compound	theory	remark	result
reaction Ru(C2H5)Cp(CO)2* → Ru(CH3CH)Cp(CO)2* + H* on Ru(10-15)	harmonic transition-state theory on optB88-vdW//rev-vdW-DF2	the same calculation in rev-vdW-DF2 missed its lab check on barriers	log10(k1/s⁻¹), forward step, T = 200 °C 6.0; log10(k1/s⁻¹), forward step, T = 300 °C 7.2; log10(k1/s⁻¹), forward step, T = 400 °C 8.1; log10 of the site-normalized backward rate constant in s⁻¹ at unit coverages, 300 °C 0.5; reactive sticking coefficient at 300 °C (log10) 0.0
bond scission of adsorbed MoCl₂ that gives MoCl* and Cl* on molybdenum (321)	harmonic transition-state theory on RPBE//rev-vdW-DF2	-	log10(k1/s⁻¹), forward step, T = 200 °C 11.5; log10(k1/s⁻¹), forward step, T = 300 °C 11.7; log10(k1/s⁻¹), forward step, T = 400 °C 11.9; log10 of the site-normalized backward rate constant in s⁻¹ at unit coverages, 300 °C 7.4